DFT results

Crystal	Space group	System	Functional	Remark	Result
AlN(0001) with 0.75 F per top-layer Al atom	-	surface Al atom (bonded to F and 3 N; 1.7 Å below the adsorbate-free surface's top heavy atom; one of 5 alike) beside intact adsorbed SiH2Cl2, surface concentration Γ = 1.00 nm⁻²	r2SCAN on r2SCAN+rVV10 geometries	the slab has an unscreened polarization field; at best metastable, as a reacted form is lower; a bond of the surface opens	initial-state Bader charge of Al (no core hole) 2.43 e; Bader charge on Al in the core-hole state, including the charge of the hole 2.79 e; range of initial-state Al 2p3/2 core-level shifts among like atoms (max − min) 0.40 eV
α-Al2O3	R-3c	N on O's site next to Zr on Al's site, charge 0	r2SCAN	-	Bader atomic charge at a single Al site (distance to defect centre: 2.2 Å) 2.50 e; Bader atomic charge at a single O site (distance to defect centre: 2.3 Å) -1.60 e; Bader atomic charge at a single O site (distance to defect centre: 2.4 Å) -1.60 e; Bader atomic charge at a single Al site (distance to defect centre: 2.4 Å) 2.50 e; O Bader charge (mean of 2 atoms, 2.5 Å from defect centre) -1.57 e; Bader atomic charge at a single Al site (distance to defect centre: 2.6 Å) 2.50 e